protolytic elimination of HCl from GeCl4 + N2H4 to form GeCl3NHNH2 in the gas phase / ωB97M-V//ωB97X-D3(BJ) (remark: this method missed its lab check on activation energies) / activation enthalpy at 298 K relative to the separated reactants on the singlet surface: 48.5 kJ/mol
zinc blende Al0.83Sc0.17N with Gd on 8.33% of the cation sites, stress-free, one quasi-random Al36Sc8Gd4N48 cell / r2SCAN+rVV10 / mean Bader charge on Al atoms: 2.48 e / mean Bader charge on Sc atoms: 1.86 e / mean Bader charge on Gd atoms: 1.84 e / mean Bader charge on N atoms: -2.33 e
gaseous iPrOH, name: isopropanol / ωB97X-D3(BJ) / zero-point vibrational energy: 2.960 eV
Σ3 (110) twist grain boundary in bcc Nb / RPBE (remark: not checked against measurements) / work of separation into two free surfaces: 3.63 J/m2
amorphous In-Ga-Zn oxide (In:Ga:Zn = 1:3:2), O atom (neighbours Ga at 1.82 Å (which has 4 O), Ga at 1.92 Å (4 O), Zn at 1.99 Å (4 O)), defect-free, quenched sample 5 / r2SCAN ΔSCF (remark: not checked against measurements; a learned potential made the glass) / O 1s XPS binding energy shift vs. the mean over O atoms in the defect-free film: -0.38 eV
the gas-phase dissociation InCl2(NH2) → InCl2 + NH2 / PBE0-D3(BJ)//ωB97X-D3(BJ) (remark: not checked against measurements) / bond dissociation energy D_0: 2.78 eV
N(CH3)2 adsorbed on the silicon-terminated (021) face of the C49 polymorph of TiSi2 (a axis shortest, b axis longest) / r2SCAN+rVV10//rev-vdW-DF2 (remark: the same calculation in rev-vdW-DF2 missed its lab check) / formation energy taking CH4(g), NH3(g) and H2(g) as reference states: 0.82 eV
P at the symmetric Σ9 (221)[1-10] tilt GB in Mo (bcc), substituting for Mo, 1.12 solute atoms per nm² / LAK + Landauer transport (remark: the same calculation in r2SCAN missed its lab check on pure metals' clean boundaries; may not be converged) / solute contribution to the specific grain boundary resistance: -0.044 fΩ m² / area-specific resistance: 0.901 fΩ m² / mean electron reflectivity: 50.9 % / Landauer conductance divided by cross-sectional area: 0.5652 ×10¹⁵ S/m²
Cl-covered Si0.5Ge0.5(001)-2×1, strained to the lattice of Si (−2.0%), reaction H(g) + Cl* → HCl(g) (abstraction by a radical) at a surface Si atom, 2.36 nm² cell / transition-state theory on HSE06-D3(BJ)//r2SCAN+rVV10 (remark: r2SCAN+rVV10 missed its lab check on barriers; one random arrangement of the alloy) / log10(rate/s⁻¹) per free site from the gas at 1 Torr, 400 °C: 3.3 / log10(rate/s⁻¹) per free site from the gas at 1 Torr, 600 °C: 4.0 / log10(rate/s⁻¹) per free site from the gas at 1 Torr, 800 °C: 4.4 / log10(rate/s⁻¹) per free site from the gas at 1 Torr, 1000 °C: 4.7
amorphous Ga2O3, Ga atom (neighbours O at 1.85, 1.85 and 1.87 Å; H at 1.59 Å; nearest metal Ga at 2.98 Å; 1.59 Å from the defect) at an O vacancy holding two H (charge +1; as one H on metal and a hydroxyl; the missing O was bonded to 3 Ga; nearest metals Ga at 1.9 Å, Ga at 1.9 Å, Ga at 2.5 Å, Ga at 3.3 Å and Ga at 3.5 Å) / r²SCAN (remark: not checked against measurements; a learned potential made the glass; this method's Ga and In couplings were 30 to 70% too small in two measured radicals; the isotropic part lacks core polarization; this form is never the stable one in HSE06) / ⁶⁹Ga isotropic hyperfine coupling constant: 114 MHz / ⁶⁹Ga principal HFCC (smallest in magnitude): 110 MHz / ⁶⁹Ga hyperfine coupling A_yy (intermediate-magnitude principal value): 110 MHz / largest-magnitude principal component of the gallium-69 hyperfine interaction: 122 MHz
Ti at the Ru(0001)/N-terminated wurtzite AlN(000-1) coincidence interface, one solute atom per 0.76 nm², matched at 4:3 surface cells, rotated by 30°, AlN strained by 0.5% and 0.5% / r²SCAN (remark: not checked against measurements; an idealized interface, with no sites tried inside the AlN) / E_seg,FS (solute, bulk Ru substitutional site to Ru fracture surface, negative if bound): -0.43 eV
monoclinic As2Te3, Mo in an interstitial position / DD-RSH-CAM (remark: this charge state isn't settled) / nearest-neighbour Mo–As distance, charge state +4: 2.59 Å / nearest-neighbour Mo–As distance, charge state +3: 2.53 Å / nearest-neighbour Mo–As distance, charge state +1: 2.56 Å / nearest-neighbour Mo–As distance, charge state 0: 2.57 Å